Calculated properties

Formula  Symmetry  Case  Method  Remark  Result
initially bare CoSi2(111), ending in a Si-Co-Si trilayer, after adsorbing 8.2 F per nm²  -  1.10 nm² cell  RPBE//r²SCAN+rVV10  -  work function Φ 6.62 eV; ΔWF vs. unmodified surface 1.57 eV
B4 zinc(II) oxide  -  oxygen vacancies, neutral defects at 1e20 cm⁻³  PBEsol (partly with r²SCAN force constants) + T-matrix and Boltzmann transport  the same calculation in r2SCAN missed its lab check; the longest shear waves are probably too slow; a lower structure may have been missed; this charge state may not be the stable one  avg. phonon-defect relaxation rate 1/τ_def (f = 0.5 THz) 0.030 ns⁻¹; avg. phonon-defect relaxation rate 1/τ_def (f = 1 THz) 0.37 ns⁻¹
layered hexagonal GaN alloyed with Ca and Si (4.17% and 4.17% of the cation sublattice, respectively), flat layers imposed  -  cell and ions relaxed to zero stress, single Ga44Ca2Si2N48 SQS cell  r2SCAN  not checked against measurements  energy relative to the wurtzite phase 478.8 meV per formula unit
binding of H3PO4 to [B(OH)3] in water to give [B(H2PO4)(OH)2(H2O)]  -  ligand, in any protonation state: phosphate  PBE0-D3(BJ)/SMD//B3LYP-D4 with 12 explicit outer waters  not checked against measurements, and ωB97M-V/SMD's mean absolute error on binding constants is 1.8 log units  logarithm of the equilibrium constant (log_10 K) at 25 °C -3.3
the reaction CH3CH2CH3* → CH3CHCH3* + H* on Co/Si-terminated CoSi(100)  -  -  RPBE//rev-vdW-DF2  not checked against measurements  reaction energy at infinite separation of the adsorbed species 0.54 eV
2H-tungsten disulphide  -  H_i, 2H polytype, at the measured lattice, charge -1, Cs symmetry, atom: the defect's H, with 1 S as neighbours  r2SCAN  -  maximum eigenvalue of the atom's 3×3 on-site Hessian block (all other atoms frozen) 8.42 eV/Å²; middle eigenvalue of the on-site force-constant matrix with all other atoms held fixed 2.36 eV/Å²; minimum principal value of the onsite force-constant tensor Φ_ii (all other atoms clamped) 1.80 eV/Å²; ΔZPE (H − D, harmonic approximation) 54 meV
quartz (silicon dioxide)  P3_221  C_Si–H_i complex, charge state +1  r2SCAN  such values missed their lab check  O 1s initial-state CLS (binding-energy scale, perfect-crystal reference) of one atom at a distance of 1.2 Å from the defect centre 0.78 eV; O 1s initial-state CLS (binding-energy scale, perfect-crystal reference) of one atom at a distance of 1.6 Å from the defect centre 3.08 eV; O 1s initial-state CLS (binding-energy scale, perfect-crystal reference) of one atom at a distance of 2.0 Å from the defect centre 2.96 eV; O 1s initial-state CLS (binding-energy scale, perfect-crystal reference) of one atom at a distance of 2.2 Å from the defect centre 2.95 eV; Si 2p initial-state CLS (binding-energy scale, perfect-crystal reference) of one atom at a distance of 2.8 Å from the defect centre 0.51 eV; Si 2p initial-state CLS (binding-energy scale, perfect-crystal reference) of one atom at a distance of 2.9 Å from the defect centre 1.55 eV
an adlayer of hfac on Ir(111)  -  1.61 nm² cell, hfac: hexafluoroacetylacetonate  r²SCAN+rVV10//rev-vdW-DF2  not checked against measurements  integral formation energy per adsorbate at 0.6 nm⁻² coverage, vs. H2O(g), CH4(g), HF(g) and H2(g) 8.78 eV; integral formation energy per adsorbate at 1.9 nm⁻² coverage, vs. H2O(g), CH4(g), HF(g) and H2(g) 8.78 eV; integral formation energy per adsorbate at 2.5 nm⁻² coverage, vs. H2O(g), CH4(g), HF(g) and H2(g) 8.86 eV; integral formation energy per adsorbate at 3.1 nm⁻² coverage, vs. H2O(g), CH4(g), HF(g) and H2(g) 9.13 eV